Calculations on intermetallic TiV5Pd3 (Fmm2) with PBEsol yield a volume of 14.0 Å³ per atom. With HSE06, we obtain for the (010) face of intermetallic IrCo5 (Cm) (film 6.4 angstroms in thickness) a density of states within about 0.2 eV of the Fermi level of 0.249 states/eV per atom, a spin polarisation near the Fermi level of -2.89 % and a largest spin moment on one atom of 2.160 μB. Calculations on the beryllium zinc telluride Be3ZnTe4 (P-43m) with PET-MAD-S 1.6 (machine-learned potential) yield a bulk modulus of 53 GPa. With BEEF-vdW, we obtain for neutral antisite Au on the Cu sublattice (next to 1 Au and 11 Cu) in intermetallic AuCu4 (Immm) (35-atom host supercell, Cu-rich regime) (remark: doubtful: it includes the strain energy of another functional's geometry) a defect formation energy of 0.22 eV. Calculations on a Hg-on-Al substitution in Al2BiSbO8 (Cmmm) (1 out of 4) with r²SCANh yield a computed widest gap near the Fermi level of 1.185 eV and a computed gap between filled and empty levels of 0.000 eV. Calculations on the (101) face of intermetallic Sr2Ag (I4/mcm) (film 13.2 angstroms in thickness) with HSE12s yield a work function of 2.56 eV. Calculations on Se substituting for Te in CuInSiTe4 (I-4) (1 in 20) with r²SCAN+SOC (remark: doubtful: it includes the strain energy of another functional's geometry) yield a substitution energy of -0.43 eV. Calculations on a Pb-on-Al substitution in In2AlBP4 (Amm2) (1 out of 4) with r2SCAN (remark: doubtful) yield a substitution energy of 2.54 eV. Calculations on neutral antisite Cu on the N sublattice in Zr4CuC2N (R-3m) (32-atom host supercell, chemical potentials taken from the elemental phases) with r²SCAN+D3(BJ)-ATM yield a defect formation energy of 5.74 eV. With r²SCAN+D3(BJ), we obtain for Ca3Sn (P63/mmc) an energy of formation of -0.56 eV per atom. Calculations on a Zn-on-Si substitution in chalcopyrite magnesium silicon arsenide (1 out of 10) with PBEsol yield a substitution energy of 1.52 eV. With HSE06, we obtain for the (11-20) face of intermetallic MgTi5 (P-6m2) (film 5.8 angstroms in thickness) a density of states within about 0.2 eV of the Fermi level of 0.593 states/eV per atom. With HSE06, we obtain for a Se-on-S substitution in cesium copper sulfide CsCuS (Cmcm) (1 out of 12) a lattice constant a of 5.379 Å, a lattice constant b of 14.99 Å, a lattice constant c of 5.204 Å, a mean distance from the doped site to its 2 nearest neighbours of 2.277 Å and a change in volume per atom of 0.777 %. With PBEsol, we obtain for the (11-20) surface of Zr2NiP2 (P63/mmc) (5.6 Å film) a surface energy of 2.23 J/m². With PBEsol+D3(BJ), we obtain for a neutral Lu vacancy (site 4 of 4) in Sr3Lu4O9 (R3) (32-atom cell) a net spin moment of the cell of 2.999 μB and a largest spin moment on one atom of 0.357 μB. With PBEsol, we obtain for the (10-11) face of intermetallic ThCd2 (P6/mmm) (film 8.0 angstroms in thickness) a surface energy of 1.09 J/m². Calculations on intermetallic Sc2HfZrRh12 (I4/mmm) with r2SCAN yield a density of states within about 0.4 eV of the Fermi level of 0.873 states/eV per atom and an energy of mixing from ScZrRh6 and ScHfRh6 in the P4/mmm structure of -0.345 meV/atom. Calculations on gallium orthovanadate (Cmcm) with SOGGA yield a computed band gap of 3.21 eV. With rVV10, we obtain for the zirconium tantalum selenide Zr3TaSe8 (C2/m) a computed band gap of 0.00 eV. Calculations on the (10-10) face of titanium manganese oxide TiMn2O6 (P-31m) (film 8.3 angstroms in thickness) with r²SCAN+rVV10 (remark: not the ground state; doubtful: it includes the strain energy of another functional's geometry) yield a surface energy of 2.24 J/m². Calculations on a neutral missing S atom (site 3 of 5) in hafnium titanium sulfide HfTi4S10 (P-3m1) (45-atom host supercell, chemical potentials taken from the elemental phases) with rev-vdW-DF2 (remark: doubtful: it includes the strain energy of another functional's geometry) yield a defect formation energy of 2.43 eV. Calculations on the (100) face of intermetallic PdZn3 (I4/mmm) (film 5.5 angstroms in thickness) with PET-OMat-S (machine-learned potential) yield a surface energy of 1.12 J/m². With LDA, we obtain for a neutral missing Mn atom in cesium thallium manganese chloride Cs2TlMnCl6 (Fm-3m) (40-atom host supercell, chemical potentials taken from the elemental phases) (remark: doubtful: it includes the strain energy of another functional's geometry) a defect formation energy of 3.90 eV. With TASK, we obtain for a 2D sheet of tin selenide SnSe5 (C2/m) (2 ML) a computed band gap of 1.09 eV. With rev-vdW-DF2, we obtain for Ta2IrAl3 (P63/mmc) a density of states within about 0.4 eV of the Fermi level of 0.544 states/eV per atom. With LDA, we obtain for a Cu-on-Ag substitution (10-fold site) in intermetallic SrAg8Ga4 (P-1) (1 out of 16) a density of states within about 0.4 eV of the Fermi level of 0.305 states/eV per atom. With LDA, we obtain for the (100) face of yttrium zinc rhodium germanide YZnRhGe2 (I-4m2) (film 8.0 angstroms in thickness) a surface energy of 1.58 J/m². With r2SCAN, we obtain for CdMgZnO3 (Cmc21) (remark: doubtful: it includes the strain energy of another functional's geometry) an energy of formation of -1.91 eV per atom. With LDA, we obtain for the (110) face of intermetallic IrRh2Pt (P4/mmm) (film 3.8 angstroms in thickness) (remark: doubtful: it includes the strain energy of another functional's geometry) a surface energy of 3.26 J/m². Calculations on the (010) face of intermetallic MnRh3Pt (P21/m) (film 3.8 angstroms in thickness) with r2SCAN (remark: not the ground state; doubtful) yield a net moment of 0.26 μB per atom. With r2SCAN, we obtain for CdInPSe (R3m) a bulk modulus of 60 GPa. Calculations on the (100) surface of MoNi2Si2 (P4/mbm) (6.7 Å film) with LDA yield a density of states within about 0.2 eV of the Fermi level of 0.650 states/eV per atom.